First-principles data

- CaPd3In6 [P21/m]: r2SCAN meta-GGA formation enthalpy -0.51 eV/atom
- MoAl2 [Cmcm, no. 63]: r2SCAN meta-GGA formation enthalpy -0.32 eV/atom